First-principles data

compound; system; theory; remark; shortest Ti-W distance [Å]; Bader charge of the Ti solute [e]; expansion normal to the boundary, relative to the clean one [Å]
Ti segregated to the Σ3 (112)[1-10] coherent twin STGB in body-centred cubic W; occupying W lattice sites, 2.71 solutes per nm²; r²SCAN; the solute's site lies off the boundary plane; 2.77; 1.29; 0.00